According to rev-vdW-DF2, the band of the O-H stretch of OH bonded to two Hf (3 modes per cell) at the reacting site before the step O-H* + O-Hf(OH)3* → (O)2Hf(OH)2* + H2O (earlier: HfCl4 binds at O-H and loses Cl as HCl, then H2O replaces the grafted group's Cl with OH, releasing HCl (three times)) on hydroxylated m-HfO$_{2}$($\bar{1}$11) with 2.3 terminal and 2.3 bridging OH groups per nm² (1.3 nm² cell) (remark: such values missed their lab check in r2SCAN+rVV10) has an intensity-weighted centroid of the harmonic frequencies of 3618 cm^-1.

According to r²SCAN+rVV10, the band of the Ru-C stretch of C bonded to O and Ru (one mode per cell) at the reacting site after the step Ni(CO)4 → Ni(CO)3* + CO* on bare Ru(0001) (1.0 nm² cell) (remark: such values missed their lab check in r2SCAN+rVV10; the product may have lower forms) has a harmonic vibrational frequency of 476 cm^-1.

At the DFT-PBEsol level, the band of the symmetric Hf-O stretch of O bonded to two Al and Hf (mixed with the Al-O stretch of O bonded to two Al and Hf; skeletal bend at Al bonded to six O; one mode per cell) at the reacting site after the step O-H* + O-Hf(OH)3* → (O)2Hf(OH)2* + H2O (earlier: HfCl4 binds at O-H and loses Cl as HCl, then H2O replaces the grafted group's Cl with OH, releasing HCl (three times)) on (0001)-oriented α-Al$_{2}$O$_{3}$ with a hydroxylated surface (15.3 bridging OH sites/nm²) (1.4 nm² cell) (remark: such values missed their lab check in r2SCAN+rVV10; the product may have lower forms) shows a harmonic vibrational frequency of 834 cm^-1.

According to DFT (r2SCAN), a pair made of a substitutional boron impurity at the gallium site and a substitutional boron impurity at the gallium site in GaN (charge +1, C1 symmetry, local vibrational mode: the 13th highest of 13 found about its light atoms, mostly of atoms other than the defect's B and B, in a phonon gap) (remark: its lab check passed, but had no case like this; further local modes may be missing) has a harmonic frequency of 365 cm^-1, a harmonic LVM frequency with the defect's B pair as ¹⁰B–¹⁰B instead of ¹¹B–¹¹B of 367 cm^-1 and a harmonic vibrational frequency with one ¹⁴N atom 1.60 Å from the defect's B replaced by ¹⁵N of 359 cm^-1.

According to r²SCAN+rVV10, the band of the O-H stretch of OH bonded to Hf (the 3rd highest in wavenumber of 3 such; one mode per cell) at the reacting site before the step Hf-O-H* + GaMe3 → Hf-O-GaMe2* + CH4 (earlier: HfCl4 binds at O-H and loses Cl as HCl, then H2O replaces the grafted group's Cl with OH, releasing HCl (three times)) on alpha-cristobalite SiO$_{2}$ (101) surface carrying 4.9 × 10¹⁴ single silanols/cm² (1.6 nm² cell) (remark: such values missed their lab check in r2SCAN+rVV10) has a harmonic vibrational frequency of 3807 cm^-1, a Morse estimate of the anharmonic vibrational wave number of 3623 cm^-1 and a harmonic frequency of the deuterated isotopologue (D replacing H) of 2771 cm^-1.

According to DFT (r2SCAN), a pair made of a substitutional nitrogen impurity at the sulfur site and a missing sulfur atom in 2H-MoS$_{2}$ [#194] (2H polytype, at the measured lattice, charge 0, Cs but nearly C3v symmetry, local vibrational mode: the highest of 3) has a harmonic frequency of 691 cm^-1 and a ν̃_harm (¹⁴N → ¹⁵N at the defect's N) of 670 cm^-1.

According to rev-vdW-DF2, the band of the wag of NH2 bonded to Hf and Si (mixed with the twist of NH2 bonded to Hf and Si; the highest in wavenumber of 3 such; one mode per cell) at the reacting site before the step N-H* + N-HfCl3* → (N)2HfCl2* + HCl (earlier: HfCl4 binds at N-H and loses Cl as HCl) on β-Si$_{3}$N$_{4}$(0001) with NH$_{2}$ and NH coverages of 6.0 and 6.0 nm⁻² (1.5 nm² cell) (remark: such values missed their lab check in r2SCAN+rVV10) has a harmonic vibrational frequency of 924 cm^-1.

According to rev-vdW-DF2, the band of the bend of SiH bonded to Ge and two Si (2 modes per cell) at the reacting site after the step SiH3Cl(g) → SiH2Cl* + H* (at the two atoms of one dimer (bare Si and bare Ge)) on pristine Si(001)(2×1) (2.4 nm² cell) (remark: the product may have lower forms) has an intensity-weighted centroid of the harmonic frequencies of 579 cm^-1.

At the PBEsol at r²SCAN's lattice level, a pair made of a substitutional gallium impurity at the germanium site and a substitutional nitrogen impurity at the oxygen site in tetragonal GeO$_{2}$ (charge +4, C1 symmetry, local vibrational mode: the highest of 2 found about its light atoms, mainly a stretch of O-N) (remark: its lab check passed, but had no case like this) shows a harmonic frequency of 1240 cm^-1.

According to DFT-PBEsol, the band of the Si-O stretch of OH bonded to Si (the lower in wavenumber of 2 such; 10 modes per cell) at the reacting site before the step O-H* + HfCl4 → O-HfCl3* + HCl on 4H-SiC(0001) passivated with one OH group per surface silicon (1.0 nm² cell) (remark: an idealized termination) has an intensity-weighted centroid of the harmonic frequencies of 832 cm^-1.

According to DFT-PBEsol, the band of the rock of CH3 bonded to N (the highest in wavenumber of 3 such; one mode per cell) at the reacting site before the step NMe2* + H* → HNMe2 (earlier: HNMe2 dissociates at a bond to H) on pristine Rh(111) (1.0 nm² cell) (remark: such values missed their lab check in r2SCAN+rVV10) has a harmonic vibrational frequency of 1151 cm^-1.

According to r²SCAN+rVV10, the band of the rock of PH2 bonded to Ge (one mode per cell) at the reacting site after the step PH3(g) → PH2* + H* (at the two atoms of one dimer (bare Ge and bare Ge)) on pristine Ge(001)(2×1) (2.6 nm² cell) (remark: the product may have lower forms) has a harmonic vibrational frequency of 675 cm^-1 and a harmonic frequency of the deuterated isotopologue (D replacing H) of 485 cm^-1.

According to rev-vdW-DF2, the band of the bend of OH bonded to Hf and In (the lower in wavenumber of 2 such; one mode per cell) at the reacting site before the step O-H* + O-HfCl3* → (O)2HfCl2* + HCl (earlier: HfCl4 binds at O-H and loses Cl as HCl) on amorphous InGaZnO$_{4}$ surface carrying 6.9 × 10¹⁴ OH/cm² (1.2 nm² cell) (remark: such values missed their lab check in r2SCAN+rVV10; one small patch, and a learned potential made the glass) has a harmonic vibrational frequency of 856 cm^-1.

At the r²SCAN+rVV10 level, the band of the C-O stretch of O bonded to C and two Mo (the lower in wavenumber of 2 such; one mode per cell) at the reacting site after the step W(CO)6 → W(CO)5* + CO* on pristine Mo(110) (1.1 nm² cell) (remark: such values missed their lab check in r2SCAN+rVV10; the product may have lower forms) shows a harmonic vibrational frequency of 1086 cm^-1.

At the rev-vdW-DF2 level, the band of the Si-Si stretch of SiH bonded to two Cl and Si (mixed with the symmetric Si-Cl stretch of Cl bonded to Si; motion of the slab's own bonds; one mode per cell) at the reacting site after the step SiH2Cl2(g) → SiHCl2* + H* (at the two atoms of one dimer (bare Si and bare Si)) on adsorbate-free Si$_{0.25}$Ge$_{0.75}$(001)-2×1 (2.5 nm² cell) (remark: the product may have lower forms) shows a harmonic vibrational frequency of 430 cm^-1.

According to r²SCAN+rVV10, the band of the bend of OH bonded to three La (the 3rd highest in wavenumber of 3 such; 2 modes per cell) at the reacting site before the step O-HfCl3* + H2O → O-HfCl2(OH)* + HCl (earlier: HfCl4 binds at O-H and loses Cl as HCl) on hydroxylated hexagonal La2O3(0001), with 10.0 OH per nm² (1.2 nm² cell) (remark: such values missed their lab check in r2SCAN+rVV10; one of several forms of this termination; less sure, as it couples to atoms that were held) has an intensity-weighted centroid of the harmonic frequencies of 577 cm^-1 and a harmonic frequency of the deuterated isotopologue (D replacing H) of 424 cm^-1.